DFT results

Task: estimate the HISS result for Al2Co3Zn [P4/mmm, no. 123] (lattice parameters set to MgCo3Al2 values).
Answer: D(E) averaged from about 0.2 eV below to about 0.2 eV above EF 0.194 states/eV per atom

Q: What does LDA give for AuCa2Co3 [R-3m, no. 166]?
A: The D(E) averaged from about 0.2 eV below to about 0.2 eV above EF is 0.887 states/eV per atom, the spin polarization near the Fermi level is -59.18 % and the largest on-site spin moment is 1.342 μ_B.

Task: estimate the LDA result for IrPt3 [Cmmm, no. 65].
Answer: D(E) averaged from about 0.2 eV below to about 0.2 eV above EF 1.545 states/eV per atom and Fermi velocity averaged over the Fermi surface 3.552 10⁵ m/s

Task: estimate the LDA (VWN) result for Ag3Cd2 [Immm, no. 71] (-4.5% [001] uniaxial strain, lateral dimensions fixed).
Answer: D(E) averaged from about 0.2 eV below to about 0.2 eV above EF 0.280 states/eV per atom

Q: What does PBEsol give for MoAu2Ag [P4/mmm]?
A: The D(E) averaged from about 0.2 eV below to about 0.2 eV above EF is 0.609 states/eV per atom, the Fermi velocity averaged over the Fermi surface is 4.932 10⁵ m/s, the Voigt–Reuss–Hill shear modulus is 52.00 GPa, the Young's modulus E in the Hill approximation is 142.5 GPa, the single-crystal elastic constant C11 is 265.3 GPa and the single-crystal elastic constant C12 is 125.0 GPa.

Q: What does r2SCAN give for ordered Ba0.5Sr0.5Zn2 [Imm2, no. 44]?
A: The D(E) averaged from about 0.2 eV below to about 0.2 eV above EF is 0.560 states/eV per atom, the direction-averaged Drude plasma frequency is 3.182 eV and the directionally averaged resistivity–mean free path product is 26.06 10⁻¹⁶ Ω m².

Task: estimate the LAK result for As2Cu2Y [P-3m1, no. 164].
Answer: D(E) averaged from about 0.2 eV below to about 0.2 eV above EF 0.465 states/eV per atom

Q: What does PBEsol give for AuCu4Er [F-43m, no. 216]?
A: The D(E) averaged from about 0.2 eV below to about 0.2 eV above EF is 1.389 states/eV per atom, the spin polarization near the Fermi level is -56.52 % and the largest on-site spin moment is 2.594 μ_B.